DFT results

PBEsol at r2SCAN's lattice gives C on Al's site next to a vacancy of Al in α-Al2O3 [R-3c] (charge +3, C3 symmetry) (remark: the ground state's spin is unsure) a mean distance from C to 3 O neighbours (for the defect's C) of 1.293 Å.